We ran optB88-vdW//rev-vdW-DF2 on CH₃OH* → CH₂OH* + H* on acac-precovered Ir(211) (1.6 acac/nm²) (1.82 nm² cell, acac: acetylacetonate) (remark: the same calculation in rev-vdW-DF2 missed its lab check on clean surfaces' barriers; the layer has a lower arrangement that the search missed; the layer rearranges into a higher form than its reference, and a lower one may exist; the search may have missed a lower arrangement of the layer; any barrier to entering the layer is left out) and found that its energy of the transition state relative to the gas-phase reactant is -0.40 eV.

When the surface reaction CH₃CH₂OH* → CH₃CH₂O* + H* over Ru(0001) at a Me-amd coverage of 3.1 per nm² (1.59 nm² cell, Me-amd: N,N'-dimethylacetamidinate) is calculated with optB88-vdW//rev-vdW-DF2 (remark: the same calculation in rev-vdW-DF2 missed its lab check on clean surfaces' barriers; any barrier to entering the layer is left out), the energy of the transition state relative to the gas-phase reactant is 0.24 eV.

We ran r2SCAN+rVV10//rev-vdW-DF2 on the elementary step HCOOH* → HCO* + OH* over Rh(111) in the presence of 3.0 preadsorbed PF₃ species per nm² (1.01 nm² of surface per periodic cell) (remark: the same calculation in rev-vdW-DF2 missed its lab check on clean surfaces' barriers; the barrier may be too high, as the path starts above the reactants' lowest state; any barrier to entering the layer is left out; the slab's lower magnetic state isn't used) and found that its energy of the transition state relative to the gas-phase reactant is -0.51 eV.

When the reaction Al(EtCp)Cl2* → Al(EtCp)Cl* + Cl* on Al/Ru-terminated RuAl(110) is calculated with optB88-vdW//rev-vdW-DF2 (remark: the same calculation in rev-vdW-DF2 missed its lab check), the energy of the transition state relative to the gas-phase reactant is -2.88 eV.

We ran RPBE//rev-vdW-DF2 on the reaction MoCp(CO)2(NO)* → MoCp(CO)2* + NO* on Mo(110) precovered with 6.8 O per nm² (1.75 nm² of surface per periodic cell) (remark: only an estimate, as no saddle converged) and found that its energy of the transition state relative to the gas-phase reactant is -1.50 eV and its energy of the transition state less that on the clean surface, both relative to the gas is 1.46 eV.